Computed values

| formula | symmetry | system | observed | method | remark | result |
|---|---|---|---|---|---|---|
| TiGeSiO6 | P2 | -2.4% uniaxial strain along [001] | - | GGA-PBEsol | - | cell volume per atom 16.6 Å3/atom |
| MgAg2In | Fm-3m | -3% uniaxial strain along [111] | - | DFT-LDA | doubtful: the k-mesh, or the interpolation on it, may be too coarse | DOS near EF (about ±0.2 eV) 0.215 states/eV per atom; ⟨vF⟩ 13.58 10⁵ m/s |
| GaInN2 | P4/mmm | - | - | GGA-PBEsol | doubtful | DOS near EF (about ±0.2 eV) 0.123 states/eV per atom |
| WNbSi4 | Cmme | - | - | GGA-PBEsol | - | DOS near EF (about ±0.4 eV) 0.254 states/eV per atom |
| AsFeO3 | R3m | applied [1-100]–[0001] shear of +2.25% | - | CHGNet 0.3.0 (machine-learned potential) | - | E(ε) − E(0) 0.201 meV per atom; shear stress τ 0.200 GPa |
| corundum-type gallium sesquioxide | - | - | density = 6.44 g/cm³ (corundum, calculated from unit cell), a = 4.98, c = 13.43 Å (α) | GGA-PBEsol | - | density ρ 6.394 g/cm³; mean distance to the closest neighbouring atom 1.932 Å; a-axis length 5.006 Å; c lattice constant 13.46 Å; minimum nearest-neighbour distance for Ga 1.932 Å |
| MnRuPt4Al2 | R-3m | - | - | GGA-PBE | doubtful | total magnetic moment per atom 0.44 μB/atom |
| Al4Sb3P | P-43m | - | - | r2SCAN+D3(BJ) | - | Hill-averaged Poisson ratio 0.263; HV (empirical estimate) 5.495 GPa; vL (polycrystal) 5.365 km s⁻¹; transverse elastic wave velocity in the polycrystal 3.044 km s⁻¹; Debye temperature derived from elastic moduli 337.4 K |
| Ag2PdSn | Pm | +2% biaxial strain in the (001) plane | - | GGA-PBE | - | a-axis length 5.325 Å; b 4.843 Å; c lattice constant 5.768 Å; density ρ 9.842 g/cm³; mean distance to the closest neighbouring atom 2.853 Å; minimum distance from Pd to its nearest neighbors 2.808 Å |
| Mg3P2 | P-3m1 | - | - | r2SCAN+D3(BJ) | - | electron band mass 0.34 m₀ |
| HgZnTe2 | P-4m2 | - | - | DFT-LDA | - | heat of formation -0.27 eV atom⁻¹ |
| KScNb2O6 | P4/mmm | at 20 GPa | - | GGA-PBE | - | a-axis length 3.893 Å; c lattice constant 7.722 Å; density ρ 5.192 g/cm³; mean distance to the closest neighbouring atom 2.086 Å; minimum distance from Sc to its nearest neighbors 2.605 Å; longest Sc bond length in the first coordination shell 2.753 Å |